Simulation summary

compound; space group; case; method; remark; result
wurtzite aluminum nitride; #186; vacancy-Y pair (v_{N}–Y_{Al}), charge +2, spin 1/2, about Cs symmetry, nucleus: Al with 4 N at 1.82 to 2.22 Å, 3.82 Å from the atom with the most spin; HSE06; -; "aluminum-27 nuclear quadrupole coupling eQV_zz/h 23.3 MHz; electric field gradient asymmetry parameter 0.17; spin density integrated over the atom's Voronoi cell 0.051 electrons; s-projected spin magnetization within the atom's PAW sphere -0.001 electrons; p-orbital spin population in the atom's PAW sphere 0.002 electrons; integrated d spin density inside the atomic PAW sphere 0.003 electrons"
θ-Al2O3; C2/m; N on O's site next to interstitial H, charge +1, spin 1/2, on the O site with 3 Al at a mean 1.79 Å, about C1 symmetry, nucleus: Al with 3 O at 1.75 to 1.79 Å and 1 N at 1.83 Å, 1.83 Å from the atom with the most spin; PBEsol on HSE06 geometries; this charge is never the stable one; "aluminum-27 nuclear quadrupole coupling eQV_zz/h 5.71 MHz; spin density integrated over the atom's Voronoi cell 0.004 electrons"